Relaxed structures from a DFT study of interstitial C at the threading mixed (a+c) dislocation in AlN (P63mc)

They can include metastable forms and reference structures, such as a clean host or a free molecule. Learned potentials proposed many of the starting structures, and made any amorphous part.

The defect in the dipole's cell (Al336CN336, charge -2), relaxed in r2SCAN:
673
Lattice="18.421 -18.8895 1.8583 18.7425 18.8895 -2.6399 0 0 9.9566" pbc="T T T"
N 16.723 11.736 -1.488
N 22.9 11.656 -1.538
Al 27.493 7.235 -1.378
N 19.839 11.703 -1.424
Al 25.941 9.851 -1.252
N 21.59 14.38 -1.272
Al 13.491 9.963 -1.196
N 18.547 14.438 -1.237
N 15.541 14.488 -1.249
Al 24.443 7.203 -1.067
Al 26.081 4.569 -1.029
Al 15.11 7.216 -1.017
Al 16.656 9.93 -0.958
Al 22.878 9.872 -0.992
Al 24.464 12.52 -1.008
N 20.427 17.112 -0.962
Al 18.262 7.222 -0.892
Al 21.373 7.205 -0.909
Al 19.787 9.904 -0.893
Al 15.163 12.679 -0.942
N 17.367 17.202 -0.946
Al 27.893 2.01 -0.806
Al 16.836 4.525 -0.806
Al 19.963 4.525 -0.773
Al 23.046 4.519 -0.84
Al 18.302 12.624 -0.801
Al 21.409 12.576 -0.818
Al 31.351 1.312 -0.725
Al 24.846 1.844 -0.681
Al 34.511 1.076 -0.648
Al 18.68 1.829 -0.583
Al 21.767 1.824 -0.608
Al 20.108 15.298 -0.563
Al 17.056 15.375 -0.559
Al 29.597 -0.539 -0.545
Al 26.657 -0.819 -0.421
Al 18.943 18.036 -0.261
N 31.918 4.727 -0.227
Al 9.443 0.455 -0.07
Al 33.43 3.736 -0.071
Al 28.501 -3.517 0.03
N 7.097 4.408 -0.019
Al 6.556 0.778 0.058
Al 3.5 0.873 0.068
Al 13.176 -3.677 0.246
N 8.832 7.081 0.286
Al 30.262 -6.177 0.438
Al 5.432 3.537 0.389
N 29.018 4.625 0.391
N 10.394 9.885 0.421
N 10.377 4.261 0.472
N 27.456 7.24 0.504
N 8.723 -4.67 0.647
Al 8.622 3.431 0.599
N 11.966 7.104 0.631
N 25.905 9.876 0.633
Al 11.767 -6.373 0.727
Al 7.192 6.201 0.692
N 13.516 9.936 0.723
N 7.175 -7.28 0.807
Al 30.607 3.818 0.776
N 24.425 7.207 0.82
Al 32.437 -3.274 0.855
N 26.07 4.551 0.853
Al 29.04 6.379 0.937
N 15.128 7.195 0.897
N 22.857 9.888 0.901
N 24.418 12.559 0.88
Al 10.256 -9.022 1
Al 10.275 -3.88 1.016
N 13.68 4.41 0.954
Al 10.364 6.12 1.027
N 18.274 7.213 1.012
N 21.372 7.204 0.988
N 16.667 9.926 0.952
N 19.783 9.912 1.007
N 15.153 12.652 0.956
N 32.791 -1.372 1.06
N 27.921 1.944 1.087
N 16.856 4.501 1.103
N 19.978 4.51 1.128
N 23.053 4.508 1.054
Al 27.479 8.995 1.066
N 18.286 12.636 1.106
N 21.378 12.602 1.08
Al 8.745 -6.42 1.219
N 5.835 -4.579 1.178
N 31.364 1.503 1.178
N 24.863 1.821 1.217
Al 11.937 8.971 1.16
N 29.594 -0.561 1.32
N 34.534 1.136 1.262
N 12.501 1.613 1.327
N 15.605 1.768 1.311
N 18.699 1.808 1.319
N 21.786 1.806 1.292
Al 25.997 6.335 1.33
Al 13.509 11.786 1.299
N 20.037 15.333 1.339
N 16.944 15.402 1.336
Al 27.656 3.736 1.413
Al 13.558 6.263 1.402
Al 15.072 9.034 1.437
Al 24.414 8.98 1.385
N 7.804 -1.972 1.507
N 20.516 -0.9 1.525
N 23.597 -0.897 1.501
N 26.672 -0.845 1.477
Al 12.161 3.444 1.534
N 4.746 -1.834 1.613
N 11.32 -1.33 1.637
N 14.349 -0.989 1.638
N 17.433 -0.91 1.567
Al 24.631 3.63 1.645
Al 16.715 6.325 1.588
Al 19.843 6.318 1.633
Al 22.937 6.306 1.551
Al 18.22 9.022 1.576
Al 21.333 8.995 1.558
Al 16.686 11.738 1.586
Al 22.91 11.653 1.55
Al 15.253 14.48 1.599
N 18.89 18.076 1.638
N 22.331 -14.385 1.712
N 19.225 -14.318 1.733
Al 7.391 -3.752 1.741
N 22.317 -3.612 1.718
Al 34.375 -0.683 1.671
Al 15.323 3.59 1.711
Al 19.822 11.7 1.651
N 19.23 -3.603 1.751
N 25.432 -3.591 1.767
Al 31.358 -0.447 1.754
N 9.417 0.487 1.793
Al 18.454 3.623 1.771
Al 21.557 3.616 1.751
N 33.408 3.826 1.801
Al 18.446 14.413 1.844
Al 21.548 14.362 1.814
N 16.173 -14.24 1.903
N 20.937 -11.678 1.874
N 24.078 -11.742 1.922
N 22.543 -9.019 1.925
N 20.928 -6.31 1.869
N 24.046 -6.323 1.889
N 16.167 -3.624 1.869
N 28.62 -3.48 1.941
N 6.567 0.819 1.949
Al 23.373 0.919 1.929
Al 26.471 0.987 1.859
Al 29.523 1.318 1.876
Al 18.844 -17.954 1.95
N 17.844 -11.627 1.987
N 19.43 -8.981 1.963
N 25.684 -9.041 2.03
N 17.839 -6.295 1.967
N 27.194 -6.278 2.028
Al 4.409 -3.643 1.991
Al 14.127 0.841 2.01
N 3.524 0.904 1.968
Al 17.196 0.907 1.988
Al 20.281 0.914 1.969
Al 33.033 2.053 2.028
N 16.348 -8.961 2.147
N 13.151 -3.753 2.112
Al 20.376 17.086 2.114
Al 17.312 17.156 2.148
Al 20.736 -15.289 2.219
N 14.777 -6.331 2.199
Al 19.013 -1.792 2.205
Al 22.097 -1.794 2.171
Al 25.196 -1.764 2.169
Al 28.313 -1.644 2.159
Al 11.175 0.525 2.179
Al 17.678 -15.227 2.307
N 14.783 -11.578 2.275
Al 15.944 -1.815 2.286
Al 9.488 -1.483 2.34
Al 6.353 -1.017 2.287
Al 3.262 -0.917 2.345
N 5.456 3.572 2.296
Al 22.473 -12.616 2.423
N 30.381 -6.16 2.382
Al 20.799 -4.5 2.369
Al 23.908 -4.499 2.374
Al 12.898 -1.964 2.403
Al 19.378 -12.568 2.46
Al 20.981 -9.897 2.511
Al 24.098 -9.934 2.541
N 13.269 -8.962 2.473
Al 19.4 -7.191 2.526
Al 22.496 -7.21 2.48
Al 17.734 -4.496 2.457
Al 27.082 -4.429 2.479
N 8.639 3.436 2.49
Al 17.902 -9.867 2.631
Al 25.634 -7.202 2.557
N 11.716 -6.338 2.605
N 30.452 3.719 2.56
N 7.217 6.216 2.6
Al 16.323 -12.517 2.664
N 11.731 -11.589 2.704
Al 27.236 -9.96 2.724
Al 16.344 -7.19 2.706
Al 14.716 -4.544 2.664
Al 8.194 1.595 2.652
Al 5.114 1.744 2.66
Al 2.036 1.813 2.667
Al 28.78 -7.131 2.788
N 10.148 -3.659 2.786
N 32.171 -3.424 2.824
N 28.973 6.345 2.819
Al 14.846 -9.839 2.905
N 10.207 -8.994 2.881
Al 30.442 -4.293 2.91
Al 31.972 4.637 2.867
N 10.418 6.117 2.949
N 27.43 8.971 2.95
Al 13.297 -7.204 3.03
Al 7.097 4.372 3.044
Al 13.31 -12.461 3.087
N 8.691 -6.363 3.098
Al 11.705 -4.553 3.119
N 11.971 8.951 3.077
N 25.94 6.304 3.216
N 13.54 11.777 3.215
Al 11.79 -9.854 3.295
N 27.55 3.661 3.281
N 13.587 6.243 3.312
Al 8.801 7.077 3.345
N 15.094 9.023 3.35
N 24.376 8.963 3.275
N 12.144 3.45 3.426
N 22.895 6.283 3.446
N 22.896 11.658 3.441
Al 10.264 -7.252 3.471
N 34.302 -0.691 3.539
N 24.562 3.591 3.538
Al 29.142 4.583 3.524
N 16.714 6.307 3.493
N 19.82 6.3 3.533
N 18.223 9.017 3.48
N 21.316 8.987 3.454
Al 10.364 9.891 3.471
N 16.711 11.748 3.495
N 7.289 -3.665 3.607
N 31.343 -0.459 3.611
N 15.303 3.567 3.617
Al 10.417 4.295 3.555
Al 27.506 7.217 3.6
N 19.831 11.709 3.553
N 15.253 14.492 3.555
N 29.465 1.24 3.741
N 18.42 3.596 3.675
N 21.508 3.585 3.65
Al 11.948 7.128 3.692
Al 25.945 9.845 3.726
N 18.459 14.439 3.742
N 21.56 14.384 3.707
Al 8.839 -4.629 3.766
N 23.316 0.881 3.829
N 26.405 0.938 3.762
Al 13.492 9.954 3.798
N 18.87 -17.918 3.857
Al 7.222 -7.265 3.905
N 4.337 -3.597 3.884
Al 32.69 -1.578 3.949
N 14.101 0.805 3.905
N 17.16 0.873 3.887
N 20.235 0.881 3.869
N 33.027 2.083 3.893
Al 24.448 7.201 3.912
Al 13.656 4.46 4.015
Al 26.094 4.563 3.952
Al 15.111 7.216 3.963
Al 16.652 9.934 4.022
Al 22.879 9.872 3.986
Al 24.463 12.518 3.971
Al 15.131 12.673 4.015
N 20.394 17.114 4.014
N 17.303 17.191 4.041
N 20.757 -15.258 4.122
N 18.969 -1.826 4.104
N 22.053 -1.828 4.071
N 25.154 -1.804 4.07
N 28.268 -1.7 4.062
N 11.156 0.554 4.054
Al 23.049 4.519 4.139
Al 18.262 7.224 4.086
Al 21.374 7.206 4.069
Al 19.786 9.906 4.084
N 17.688 -15.185 4.202
N 15.902 -1.854 4.182
N 9.43 -1.377 4.24
N 6.296 -0.963 4.189
N 3.206 -0.871 4.244
Al 31.342 1.345 4.249
Al 27.885 1.996 4.21
Al 16.837 4.525 4.173
Al 19.964 4.525 4.206
Al 18.293 12.62 4.186
Al 21.404 12.576 4.162
N 22.484 -12.594 4.325
Al 5.838 -4.6 4.276
N 17.688 -4.524 4.349
N 20.763 -4.524 4.267
N 23.877 -4.527 4.277
N 12.879 -2.019 4.281
Al 34.477 1.034 4.348
Al 24.845 1.844 4.298
N 19.378 -12.543 4.355
N 20.971 -9.889 4.41
N 24.101 -9.933 4.447
N 19.37 -7.2 4.421
N 22.477 -7.221 4.383
N 27.044 -4.478 4.382
Al 29.642 -0.54 4.445
Al 12.502 1.683 4.397
Al 15.59 1.802 4.385
Al 18.68 1.828 4.395
Al 21.768 1.824 4.371
Al 20.064 15.299 4.41
Al 16.915 15.367 4.383
N 16.309 -12.485 4.549
N 17.879 -9.856 4.522
N 25.624 -7.226 4.472
N 14.653 -4.58 4.548
N 8.144 1.657 4.542
Al 17.388 -16.988 4.591
N 27.254 -9.977 4.637
N 16.299 -7.202 4.593
Al 7.745 -2.045 4.606
Al 17.419 -0.885 4.645
Al 20.501 -0.882 4.602
Al 23.585 -0.878 4.578
Al 26.669 -0.815 4.555
N 5.075 1.79 4.559
N 1.994 1.855 4.567
N 28.787 -7.171 4.702
Al 4.703 -1.866 4.692
Al 11.289 -1.211 4.733
Al 14.336 -0.946 4.715
N 31.873 4.702 4.725
Al 18.897 18.028 4.721
Al 19.256 -14.353 4.821
Al 22.347 -14.414 4.787
N 14.805 -9.841 4.79
N 30.331 -4.315 4.816
Al 19.22 -3.587 4.83
Al 22.304 -3.596 4.791
Al 25.418 -3.575 4.822
N 13.238 -7.229 4.914
Al 20.923 -6.298 4.947
Al 9.442 0.455 4.909
Al 33.406 3.734 4.907
Al 16.221 -14.285 5
N 13.262 -12.468 4.959
Al 24.07 -11.752 4.991
Al 20.948 -11.692 4.954
Al 19.44 -8.981 5.045
Al 22.537 -9.016 4.999
Al 24.031 -6.31 4.961
N 11.62 -4.633 4.986
Al 16.168 -3.599 4.955
Al 28.58 -3.492 4.972
Al 6.553 0.778 5.037
Al 3.495 0.873 5.048
N 7.094 4.405 4.958
Al 17.875 -11.644 5.074
Al 25.662 -9.037 5.097
Al 17.845 -6.285 5.051
Al 27.16 -6.265 5.108
N 11.742 -9.874 5.177
Al 16.372 -8.965 5.237
Al 13.176 -3.678 5.225
Al 14.797 -6.315 5.294
N 8.827 7.073 5.26
Al 14.831 -11.612 5.375
N 10.206 -7.281 5.35
Al 30.321 -6.178 5.411
Al 5.428 3.535 5.367
N 10.377 4.26 5.449
N 29.056 4.567 5.384
N 10.379 9.858 5.38
N 27.464 7.222 5.477
Al 13.31 -8.983 5.568
N 8.719 -4.673 5.627
Al 8.62 3.43 5.576
N 11.966 7.105 5.609
N 25.91 9.869 5.61
Al 11.766 -6.375 5.705
Al 7.189 6.196 5.669
N 13.516 9.952 5.714
Al 11.793 -11.628 5.812
N 7.175 -7.283 5.786
Al 32.05 -3.528 5.837
N 32.668 -1.664 5.831
Al 30.633 3.691 5.85
N 26.088 4.533 5.834
N 24.432 7.199 5.799
N 13.68 4.411 5.932
Al 29.047 6.34 5.905
N 15.127 7.198 5.876
N 16.668 9.931 5.928
N 22.861 9.884 5.878
N 24.422 12.555 5.858
N 15.168 12.706 5.932
Al 10.259 -9.028 5.98
Al 10.273 -3.884 5.994
N 31.228 1.839 6.034
N 23.058 4.505 6.032
Al 10.364 6.119 6.004
N 18.274 7.214 5.99
N 21.375 7.201 5.966
Al 27.484 8.981 6.041
N 19.786 9.908 5.984
N 27.949 1.887 6.098
N 16.856 4.502 6.081
N 19.979 4.51 6.106
Al 11.934 8.974 6.14
N 18.3 12.631 6.09
N 21.385 12.597 6.059
Al 8.745 -6.423 6.198
N 5.825 -4.579 6.157
N 34.43 1.082 6.24
N 24.865 1.815 6.197
N 29.643 -0.67 6.33
N 12.5 1.613 6.305
N 15.604 1.768 6.289
N 18.698 1.808 6.297
N 21.785 1.806 6.271
Al 26.007 6.322 6.306
Al 13.497 11.837 6.288
N 20.069 15.334 6.307
N 17.023 15.397 6.283
Al 27.679 3.694 6.394
Al 13.558 6.264 6.38
Al 15.071 9.041 6.416
Al 24.418 8.974 6.362
N 17.341 -16.961 6.488
N 7.799 -1.972 6.485
N 17.431 -0.909 6.545
N 20.511 -0.899 6.502
N 23.587 -0.898 6.477
N 26.651 -0.856 6.452
Al 12.161 3.444 6.511
Al 22.94 6.303 6.529
Al 21.336 8.992 6.536
Al 22.915 11.648 6.529
N 4.732 -1.834 6.592
N 11.319 -1.329 6.616
N 14.348 -0.989 6.616
Al 34.205 -0.78 6.588
Al 24.637 3.625 6.622
Al 16.715 6.326 6.566
Al 19.844 6.318 6.61
Al 18.22 9.024 6.554
Al 16.686 11.745 6.56
Al 19.83 11.693 6.633
N 18.91 18.08 6.615
N 22.327 -14.387 6.691
N 19.217 -14.322 6.715
Al 7.385 -3.753 6.719
N 19.225 -3.603 6.728
N 22.302 -3.613 6.692
N 25.386 -3.601 6.724
Al 15.323 3.591 6.689
Al 18.454 3.623 6.749
Al 21.559 3.615 6.729
N 20.924 -6.311 6.847
N 16.165 -3.624 6.847
N 28.454 -3.54 6.846
N 9.414 0.485 6.771
Al 26.472 0.973 6.843
Al 29.613 1.186 6.829
N 33.393 3.832 6.785
Al 18.496 14.415 6.812
Al 21.566 14.36 6.788
Al 15.402 14.512 6.785
Al 18.836 -17.96 6.938
N 16.163 -14.244 6.882
N 20.933 -11.681 6.853
N 24.074 -11.746 6.9
N 19.427 -8.982 6.941
N 22.539 -9.023 6.903
N 17.837 -6.296 6.945
N 24.035 -6.329 6.868
N 6.561 0.817 6.926
N 3.509 0.902 6.946
Al 20.28 0.914 6.947
Al 23.371 0.918 6.907
N 17.84 -11.629 6.965
N 25.675 -9.053 7.007
N 27.165 -6.303 7.02
Al 4.394 -3.643 6.969
Al 31.202 -1.374 7.027
Al 14.126 0.842 6.988
Al 17.195 0.907 6.966
Al 32.935 2.053 6.984
N 16.344 -8.964 7.125
N 13.151 -3.753 7.09
Al 22.089 -1.795 7.148
Al 25.172 -1.773 7.142
Al 28.245 -1.694 7.126
Al 20.39 17.085 7.089
Al 17.326 17.166 7.093
Al 20.731 -15.291 7.199
N 14.775 -6.332 7.177
Al 19.01 -1.793 7.183
Al 11.174 0.525 7.157
Al 17.665 -15.236 7.287
N 14.775 -11.587 7.257
N 30.325 -6.249 7.296
Al 20.79 -4.502 7.347
Al 15.943 -1.815 7.264
Al 9.487 -1.485 7.317
Al 6.346 -1.018 7.264
Al 3.243 -0.92 7.322
N 5.451 3.569 7.273
Al 19.373 -12.571 7.439
Al 22.469 -12.619 7.402
Al 17.73 -4.496 7.435
Al 23.877 -4.504 7.351
Al 12.898 -1.964 7.381
Al 20.977 -9.9 7.49
Al 24.091 -9.941 7.52
N 13.266 -8.965 7.451
Al 19.397 -7.193 7.505
Al 22.488 -7.216 7.46
Al 25.613 -7.222 7.548
Al 26.968 -4.453 7.465
N 31.304 -3.22 7.522
N 8.635 3.433 7.466
Al 16.318 -12.522 7.643
Al 17.899 -9.869 7.61
N 11.715 -6.34 7.583
Al 14.715 -4.545 7.642
Al 8.191 1.593 7.629
Al 5.106 1.742 7.638
Al 2.016 1.809 7.644
N 30.449 3.823 7.643
N 7.212 6.209 7.577
N 11.728 -11.596 7.687
Al 27.229 -9.976 7.699
Al 16.342 -7.193 7.684
Al 28.757 -7.189 7.78
Al 29.978 -4.424 7.818
N 10.15 -3.659 7.762
N 28.952 6.384 7.786
N 8.823 8.888 7.757
Al 14.841 -9.845 7.882
N 10.207 -8.998 7.86
Al 31.981 4.685 7.864
N 10.417 6.112 7.927
N 27.424 8.983 7.926
Al 13.295 -7.207 8.008
Al 7.094 4.367 8.022
Al 13.298 -12.492 8.056
N 8.693 -6.365 8.076
Al 11.706 -4.554 8.096
N 11.969 8.941 8.057
N 25.935 6.308 8.195
N 13.533 11.805 8.207
Al 11.789 -9.862 8.276
N 27.537 3.67 8.257
N 13.589 6.24 8.29
Al 8.796 7.066 8.325
N 15.095 9.024 8.327
N 24.375 8.965 8.252
Al 10.264 -7.255 8.449
N 12.145 3.449 8.405
N 22.894 6.282 8.424
N 21.317 8.985 8.433
N 34.351 -0.619 8.488
N 24.557 3.589 8.515
Al 10.418 4.292 8.534
Al 29.095 4.642 8.492
N 16.713 6.306 8.472
N 19.82 6.299 8.511
N 18.226 9.014 8.457
Al 10.351 9.858 8.461
N 7.295 -3.667 8.584
N 31.353 -0.468 8.637
N 15.303 3.566 8.596
N 21.506 3.585 8.628
Al 8.842 -4.631 8.742
C 32.343 -3.205 8.655
N 26.408 0.936 8.742
N 29.491 1.25 8.715
N 18.42 3.596 8.653
Al 11.95 7.122 8.67
N 18.837 -17.926 8.837
N 20.234 0.881 8.848
N 23.315 0.882 8.808
Al 7.226 -7.271 8.882
N 4.349 -3.599 8.859
N 14.101 0.805 8.883
N 17.16 0.873 8.865
N 33.011 2.091 8.882
N 22.046 -1.827 9.05
N 25.137 -1.803 9.046
N 28.24 -1.719 9.024
N 11.157 0.555 9.032
Al 13.657 4.458 8.994
N 20.748 -15.262 9.1
N 18.967 -1.825 9.082
N 17.67 -15.202 9.176
N 20.753 -4.525 9.246
N 15.901 -1.854 9.16
N 9.432 -1.377 9.217
Al 32.813 -1.387 9.164
N 6.301 -0.963 9.166
N 3.216 -0.871 9.221
N 22.481 -12.597 9.303
N 19.374 -12.549 9.333
Al 5.846 -4.603 9.253
N 17.685 -4.523 9.327
N 23.846 -4.527 9.257
N 12.88 -2.019 9.259
N 20.969 -9.892 9.389
N 24.097 -9.938 9.427
N 19.369 -7.201 9.4
N 22.473 -7.224 9.363
N 26.941 -4.473 9.374
Al 12.503 1.683 9.375
Al 15.59 1.802 9.364
N 16.31 -12.486 9.528
N 17.879 -9.857 9.501
N 25.614 -7.236 9.456
N 14.652 -4.578 9.526
N 8.146 1.658 9.52
N 5.079 1.791 9.537
N 2.001 1.857 9.543
Al 17.33 -17.016 9.553
N 16.3 -7.199 9.571
N 29.884 -4.586 9.626
Al 7.749 -2.046 9.583
Al 17.418 -0.884 9.624
Al 20.497 -0.88 9.581
Al 23.577 -0.876 9.558
N 28.753 -7.261 9.69
Al 4.71 -1.867 9.668
Al 11.289 -1.211 9.711
Al 14.336 -0.945 9.693
Al 19.243 -14.363 9.795
Al 22.341 -14.417 9.765
N 14.808 -9.831 9.766
Al 19.216 -3.586 9.81
Al 22.289 -3.594 9.773
Al 25.372 -3.569 9.818
N 13.268 -12.441 9.933
Al 20.946 -11.696 9.931
N 13.239 -7.226 9.892
Al 20.921 -6.299 9.925
Al 24.028 -6.31 9.94
Al 16.166 -3.598 9.934
Al 16.214 -14.289 9.974
Al 24.069 -11.755 9.97
Al 19.44 -8.981 10.023
Al 22.537 -9.018 9.978
Al 17.845 -6.283 10.029
N 11.621 -4.631 9.964
Al 17.875 -11.646 10.052
Al 25.663 -9.042 10.075
Al 27.169 -6.264 10.069
N 11.741 -9.863 10.156
Al 16.375 -8.961 10.215
Al 14.837 -11.599 10.347
N 10.206 -7.277 10.328
Al 14.798 -6.313 10.272
Al 13.312 -8.978 10.546
Al 11.787 -11.618 10.78
N 17.36 -16.939 11.45
